At the PBEsol ΔSCF on r2SCAN geometries level, the N-N pair (NSi–NSi) in diamond cubic elemental silicon (Fd-3m) (charge 0, atom: N with 3 Si at 1.83 Å, part of the defect) (remark: such values missed their lab check; one k-point can split like atoms by about 0.3 eV) shows a N 1s core-level shift with respect to N_Si in the -1 charge state of 0.57 eV.
According to DFT-HSE06, N-doped amorphous In-Zn-O (one N_O, In:Zn = 1:2) (average over sites, Fermi energy at the conduction band bottom, with respect to ½N2 and ½O2) (remark: a learned potential made the glass; not checked against measurements, and a related check on crystals missed; a single hole may be bound too weakly) has an E_f (q = 0) of 4.67 eV.
According to r2SCAN+rVV10, Zn/Ti co-substituted wurtzite AlN with cation-site fractions of 16.7% Zn and 16.7% Ti ((0001) film, +1% biaxial strain, one Al32Zn8Ti8N48 SQS, single-domain) has an electronic (clamped-ion) part of the piezoelectric coefficient e33 of -0.65 C/m2, a piezoelectric tensor component e33, internal-displacement contribution of 2.55 C/m2 and a frozen-ion elastic constant C33 of 405 GPa.
At the DFT-r2SCAN level, an O atom (bonded to 3 In and 1 Zn; to 4 In without the defect; 1.46 Å from the defect) at an O vacancy holding one H (charge +1; as H on metal; the missing O was bonded to 3 In and 1 Zn; nearest metals Zn at 1.6 Å, In at 2.1 Å, In at 2.6 Å, Zn at 3.0 Å and In at 3.0 Å) in amorphous In-Ga-Zn oxide (In:Ga:Zn = 5:1:3) (remark: such values missed their lab check; a learned potential made the glass; the sign means little, as η is near 1) shows a C_Q (e²qQ/h) of ¹⁷O of 3.02 MHz and an EFG tensor asymmetry of 0.98.
According to rev-vdW-DF2, the reaction Ru(EtCp)2* → Ru(EtCp)* + (EtCp)* on Ru(10-15) precovered with 1.2 (EtCp) per nm² (1.69 nm² cell) (remark: this method missed its lab check on clean surfaces' barriers) has a TS energy vs. gas-phase reactant of -2.19 eV and a ΔΔE_TS (covered − clean, each vs. gas phase) of 0.83 eV.
At the DFT-r2SCAN level, an O vacancy near the interface of amorphous SiO2 on amorphous InGaZnO4 (model 2) (2.3 Å into the amorphous InGaZnO4 from interface 1, at a site bonded to 1 Ga + 1 In + 1 Zn, Fermi level at the VBM of amorphous InGaZnO4, against O2 molecules) (remark: one site in one model; includes a wider rearrangement of the stack; not checked against measurements) shows an E_f (q = 0) of 4.24 eV.
According to r2SCAN-D4//PBE0-D3(BJ), the gas-phase reaction Al(CH3CH(CH2)CH3)2(CH2CHCH2) → AlH(CH3CH(CH2)CH3)(CH2CHCH2) + CH3C(CH2)CH3 (remark: the same calculation in ωB97M-V missed its lab check) has a Δ_rH(298 K) of 100.4 kJ/mol.
At the harmonic transition-state theory on r2SCAN+rVV10//rev-vdW-DF2 level, the reaction step from WO2Cl2* and BH2* to WO2Cl* and BH2Cl* on the W(110) facet (remark: the same calculation in rev-vdW-DF2 missed its lab check on barriers; an earlier saddle may be higher) shows a log10 of the reverse rate coefficient in s⁻¹ per surface site at 300 °C, for unit coverages of the reacting species of 8.2.
At the PBEsol (partly with r2SCAN force constants) + T-matrix and Boltzmann transport level, a substitutional P impurity at the Hf site (PHf) in monoclinic hafnium dioxide (1E20 defects/cm3 of charge +1, P relaxes away from the ideal site, no phonon scattering by carriers, single-mode RTA, 300 K) (remark: the same calculation in r2SCAN missed its lab check on dopants that give free carriers; the defect's scattering is probably a little low; the host's anharmonic force constants fit less well than usual) shows a phonon frequency at 50% cumulative lattice thermal conductivity of 2.0 THz and a phonon MFP at 50% thermal conductivity accumulation of 27 nm.
At the DFT-HSE06 level, V_O with added S near the a-Al2O3/a-InGaZnO4 interface (a-Al2O3 side of interface 1, d = 5.1 Å) (remark: one site in one model; a nearby site is lower; a lower state of another sort isn't counted; a lower structure may be missing; not checked against measurements) shows a S binding energy at fixed charge state q = +2 (free-atom reference, positive = bound) of 1.95 eV and a binding energy with respect to atomic S (positive = exothermic binding) at E_F = E_C of amorphous InGaZnO4 of 3.36 eV.
At the RPBE on rescaled rev-vdW-DF2 geometries level, Si-terminated NbSi2(10-12) with one Nb atom 0.7 Å below the surface replaced by As (arsenic relaxes away from the ideal site) (remark: the same calculation in rev-vdW-DF2 missed its lab check on pure metals) shows a substitutional impurity formation energy (μ_As set by gaseous AsH3 minus 3/2 H2, μ_Nb by bulk solid Nb) of 1.14 eV.
At the r2SCAN+rVV10//rev-vdW-DF2 level, the sublimation Mn2(C4H14NSi2)4(s) → Mn2(C4H14NSi2)4(g) (C4H14NSi2 has SMILES C[SiH](C)[N-][SiH](C)C) (molecular crystal, space group P-1, 1 formula unit per primitive cell) (remark: the same calculation in rev-vdW-DF2 missed its lab check on differences between like compounds; the crystal's bond lengths may be wrong, to judge by measurements) shows an electronic energy change on sublimation (no vibrational terms) of 169.1 kJ/mol and a Δ_subH at 298 K (approximated by static Δ_subE − 2RT) of 164.1 kJ/mol.
At the HSE06 + Boltzmann transport with a constant relaxation time level, PtCd (P4/mmm) (r2SCAN structure) (remark: the same calculation in r2SCAN missed its lab check on Hall coefficients for a constant mean free path; the mean Hall coefficient's sign depends on the scattering that is assumed) shows an ordinary R_H at 295 K (H ∥ a, low-field limit, negative if electron-like) of -0.535 ×10⁻¹⁰ m³/C, an ordinary Hall coefficient R_0 in the low-field limit (T = 295 K, H ∥ c, negative for electrons) of 1.10 ×10⁻¹⁰ m³/C and a direction-averaged initial slope dρ_H/dB of the ordinary Hall resistivity at 295 K (negative if electron-like) of 0.009 ×10⁻¹⁰ m³/C.
According to LAK + a wind-force scattering model, the migration of a lattice Al atom into a neighboring V_Al site in Cu3Al (Pmmn) (migration vector (-1, 0, 0) in lattice coordinates, length 4.19 Å, a < b setting) (remark: the same calculation in r2SCAN missed its lab check) has a wind effective valence times resistivity, K, with the current parallel to the atomic jump (negative sign for a wind force along the electron flow) of -46 micro-ohm cm.
According to HSE06 on r2SCAN+rVV10 geometries, a free-standing (011) film of 4 cation layers cut from polar orthorhombic (Pca21) Hf0.5Zr0.5O2 (polar axis c, Hf and Zr in alternate planes, with 3 H2O taken up on each face and 1 × (H⁺ taken off on the positive face and H⁺ added on the negative face) per 37 Å² cell) (remark: this method missed its lab check; sensitive to the arrangement of H; the k-mesh can miss a band edge) has a depth of the bulk valence band maximum below the vacuum level of the positive polar face of 7.67 eV and an ionisation energy from the bulk band edge (polarisation's negative face) of 6.75 eV.
At the r2SCAN+rVV10 level, an N atom (bonded to 2 C and Hf) of intact adsorbed Hf(NMe2)4 on clean amorphous InGaZnO4 surface (adsorbed at an areal density of 0.86/nm²) (remark: one small patch, and a learned potential made the glass; partly dissociated, with a bond stretched by over 18%) shows a d_N-C of 1.45 Å, a d_N-Hf of 2.05 Å and a height h above the top non-H atom of the adsorbate-free slab of 2.5 Å.
According to BEEF-vdW on rev-vdW-DF2 geometries, an ordered monolayer of the thiol C18H38S (R-SH → RS* + ½ H2, R = octadecyl) on adsorbate-free Ir(111) surface (surface density 3.93 molecules per nm², 1 in each cell) (remark: not checked against measurements; a thicker slab probably binds a little more strongly) has an energy of reaction per attached molecule starting from the unfunctionalised substrate and the gas (negative if downhill) of -2.51 eV.
According to PBEsol on rescaled r2SCAN geometries, a free-standing wire, 1.2 nm across and running along [110], of ruthenium monoaluminide (Pm-3m) (periodic Al18Ru18 cell of 36 atoms, current parallel to the wire, at 300 K) (remark: not checked against measurements; functionals differ widely on its moments) has a ballistic conductance at E − E_F = -0.2 eV of 7.66 G₀, a ballistic conductance at E − E_F = -0.1 eV of 6.53 G₀, a ballistic conductance at E − E_F = +0.1 eV of 6.10 G₀ and a ballistic conductance at E − E_F = +0.2 eV of 4.94 G₀.
According to r2SCAN+rVV10, the reaction N-SiH2(NEt2)* + H → N-SiH(NEt2)* + H2 (hydrogen abstraction by a radical; following N-H* + SiH2(NEt2)2 → N-SiH2(NEt2)* + HNEt2; the grafted Si is bonded to one NH of the surface) on β-Si3N4(0001) terminated with 6.0 NH2 and 6.0 NH groups per nm² (A_cell = 1.50 nm²) has a zero-point vibrational energy (ZPVE) correction to the energy of reaction, from separated reactants to separated products of 0.02 eV.
According to DFT-r2SCAN, an O atom (bonded to 2 Ga and 1 Zn; 2.90 Å from the defect) at interstitial H (charge -1; as a hydroxyl; nearest metals Ga at 2.4 Å, Zn at 2.6 Å, In at 3.0 Å, Ga at 3.1 Å and Zn at 3.3 Å) in a-InGaZnO (In:Ga:Zn = 1:3:2) (remark: not checked against measurements; a learned potential made the glass; metals trap two of the electrons, and in HSE06 such forms are almost never as stable as charge +1; includes a lasting rearrangement of the glass; without the cell's charged background, about 0.2 eV higher per unit of positive charge; with the core hole its sign may differ) has an initial-state ΔBE(O 1s) vs. the O mean in the defect-free film of -0.22 eV and a defect-induced initial-state shift in the O 1s binding energy of the same atom of 0.29 eV.
At the HSE06 at r2SCAN's lattice level, C on O's site next to Si on Al's site in alpha-Al2O3 (R-3c) (charge -3, C1 symmetry, local vibrational mode: the highest of 2, shared by the defect's C and Si) (remark: its lab check passed, but had no case like this) shows a harmonic vibrational frequency of 1127 1/cm.
According to DFT-r2SCAN, an H atom (neighbours Ga at 2.20 Å (which has 3 O); nearest O at 2.68 and 2.76 Å; H at 0.771 Å) at an O vacancy holding two H (charge +1; as H2; the missing O was bonded to 3 Ga; nearest metals Ga at 1.9 Å, Ga at 2.4 Å, Ga at 2.8 Å, Ga at 3.0 Å and Ga at 3.2 Å) in a-InGaZnO (In:Ga:Zn = 1:4:1) (remark: not checked against measurements; a learned potential made the glass; this form is never the stable one in HSE06) has a ¹H a_iso of -49 MHz, a ¹H hyperfine coupling tensor principal component (smallest in magnitude) of -1.9 MHz, an A_mid(¹H) (hyperfine principal value of intermediate magnitude) of -72.3 MHz and a largest-magnitude eigenvalue of the ¹H hyperfine matrix of -72.7 MHz.
At the CCSD(T)//ωB97X-D3(BJ) level, the gas-phase dissociative electron attachment e⁻ + SiMe3(SH) → SiMe2(SH) + CH3⁻ (remark: not checked against measurements) shows an E_th (thermochemical, 0 K) of 3.82 eV.
According to r2SCAN+rVV10, a freestanding anatase (I41/amd) TiO2 (112) slab with 2 cation layers (adsorbate-free) (remark: not checked against measurements; the film left that phase as it relaxed, and what it became depends on the search) has an average cation Bader charge in cation layer 1 from the surface (averaged over both surfaces) of 2.25 e.